{"compound": "BaSb₂Te₄", "space_group": "Pnma", "method": "HSE06", "calculated band-gap energy [eV]": 0.60}
{"compound": "wurtzite copper(I) iodide", "space_group": "P6₃mc", "method": "r2SCAN+rVV10", "crystal density [g/cm^3]": 5.91, "energy above the convex hull of competing phases [meV/atom]": 28, "cohesive energy of the solid [eV/atom]": 2.96, "measured": "CuI (F-43m): density 5.653 g/cm³ (288 K), cohesive energy 123 kcal/mol (four-coordinate structure)"}
{"compound": "Sn₂Ga₄Cu₃Ni₈Ge₂", "space_group": "Pm", "method": "r2SCAN", "formation enthalpy [eV/atom]": -0.24}
{"compound": "BaH₂S₄", "space_group": "P2₁", "method": "rev-vdW-DF2", "formation enthalpy [eV/atom]": -0.70}
{"compound": "Ca6Mg23", "space_group": "Fm-3m", "system": "interstitial H", "method": "BEEF-vdW", "remark": "in a cell of 29 atoms", "interstitial hydrogen binding energy [eV]": 0.39, "change in cell volume induced by one extra hydrogen atom [Å³]": -9.3}
{"compound": "CaFeMoSb₂P₆O₂₄", "space_group": "R3", "method": "r2SCAN+U", "energy above the convex hull of competing phases [meV/atom]": -1}
{"compound": "Ge2TeBr2", "space_group": "R-3m", "method": "rev-vdW-DF2", "formation enthalpy [eV/atom]": -0.36}
{"compound": "KSc3S5", "space_group": "Pnma", "system": "start: r²SCAN", "method": "GW (G0W0 from r2SCAN)", "calculated band-gap energy [eV]": 2.66}
{"compound": "Pt₄Mg₂Si (112)", "space_group": "P4/mmm", "method": "r2SCAN", "surface energy γ [J/m^2]": 1.46}
{"compound": "Pb₃LiK₅I₁₂", "space_group": "P2/m", "method": "HSEsol", "formation enthalpy [eV/atom]": -1.19}
{"compound": "Sc₈C₄N", "space_group": "R3̄m", "method": "r2SCAN", "net spin moment [μ_B/atom]": 0.08}
{"compound": "AlLaCaGeN₄", "space_group": "P2₁", "method": "HSE06", "calculated smallest direct gap [eV]": 4.15, "calculated band gap in the presence of spin-orbit coupling [eV]": 4.05, "crystal density [g/cm^3]": 5.15, "energy above the convex hull of competing phases [meV/atom]": 75}
{"compound": "Bi₂₃CmSe₃₀S₆", "space_group": "Cm", "method": "r2SCAN+rVV10", "formation enthalpy [eV/atom]": -0.42}
{"compound": "Na5Bi6Te12", "space_group": "P2/m", "method": "r2SCAN+rVV10", "formation enthalpy [eV/atom]": -0.57}
{"compound": "Ni₂Te", "space_group": "C2/m", "method": "r2SCAN", "formation enthalpy [eV/atom]": -0.11}
{"compound": "In₄Sb₃Se", "space_group": "I4̄2m", "method": "r2SCAN+rVV10", "formation enthalpy [eV/atom]": -0.21}
{"compound": "Al₂Mn₃B₄", "space_group": "Immm", "method": "r2SCAN", "calculated band-gap energy [eV]": 0.00}
{"compound": "Rh2Pd2HgGa3", "space_group": "P4/mmm", "method": "r2SCAN", "G [GPa]": 45, "Young's modulus E [GPa]": 122}
{"compound": "ilmenite-type zinc metasilicate", "system": "Zn vacancy (VZn)", "method": "r2SCAN, against HSE06's band edges", "depth of the deepest CTL from the closest band edge [eV]": 1.62}
{"compound": "cobalt monoboride", "space_group": "Cmcm", "method": "r2SCAN", "crystal density [g/cm^3]": 7.58, "energy above the convex hull of competing phases [meV/atom]": 20, "cohesive energy of the solid [eV/atom]": 5.73, "total DOS at the Fermi energy [per eV per atom]": 0.30, "measured": "CoB (Pnma): density 7.323 g/cm³ (X-ray)"}
{"compound": "chalcopyrite lithium thioindate", "system": "Cd substitutional on In (CdIn)", "method": "the study of a defect in HSE06 (with r2SCAN+rVV10's lattice and size correction)", "HSE06 donor ionization energy [eV]": 2.43, "acceptor transition level of the defect above the valence band maximum (HSE06) [eV]": 0.91, "HSE06 depth of the defect's deepest level from the nearer band edge [eV]": 0.91}
{"compound": "K2BaMo2O8", "space_group": "R-3m", "method": "r2SCAN", "atomic volume [Å³/atom]": 17.1}
{"compound": "GaCuSi₂As₄", "space_group": "I4̄2m", "method": "r2SCAN", "G [GPa]": 50, "Young's modulus E [GPa]": 124}
{"compound": "LiBiO3", "space_group": "Pnna", "method": "HSE06", "net spin moment [μ_B/atom]": 0.00}
{"compound": "YCuMg3S5", "space_group": "P3m1", "method": "r2SCAN", "formation enthalpy [eV/atom]": -1.58}
{"compound": "CaLaAgHgO4", "space_group": "P2/c", "method": "HSE06", "calculated band-gap energy [eV]": 3.74}
{"compound": "Al₂AuLi (331)", "space_group": "Fm3̄m", "method": "r2SCAN", "remark": "perhaps lowered by a distortion", "surface energy γ [J/m^2]": 0.57}
{"compound": "Sc3ThHfCN4", "space_group": "C2/m", "method": "r2SCAN", "formation enthalpy [eV/atom]": -1.77}
{"compound": "Ga₄TaZr", "space_group": "Pmmm", "method": "r2SCAN", "net spin moment [μ_B/atom]": 0.00}
{"compound": "CaAlCrO4", "space_group": "P21/m", "system": "(101) surface", "method": "r2SCAN", "surface energy γ [J/m^2]": 1.26}
{"compound": "Ca₉ZnAs₆O₂₆", "space_group": "P1", "method": "r2SCAN+rVV10", "net spin moment [μ_B/atom]": 0.00}
{"compound": "VMnCo3Si", "space_group": "R3m", "system": "(0001) surface", "method": "r2SCAN", "surface energy γ [J/m^2]": 2.31}